First-principles data

At the B3LYP-D4/C-PCM level, the first intermediate in the aqueous cleavage of the Si-O bond of Si(C(CH3)3)(OH)2-OSiH3 (a cluster model of a low-k film or a silane's monolayer) by HF (3 further explicit waters, etchant at 1 mol/L, associative path; at this point: adduct) shows a Si-O bond distance (bond to the leaving group) of 1.814 Å, a new Si–F bond length of 1.767 Å and an entering group–reaction centre–leaving group bond angle of 169 °.